DFT results

GGA-PBEsol predicts that Sb substituting for Si in LiGaSi2O6 (C2/c) (1 in 8) has a calculated largest energy gap near the Fermi level of 2.157 eV and a calculated occupied-unoccupied gap of 0.222 eV.
HSE gives MgCd2Zn4O7 (Cm) a calculated largest energy gap near the Fermi level of 2.255 eV and a calculated occupied-unoccupied gap of 2.255 eV.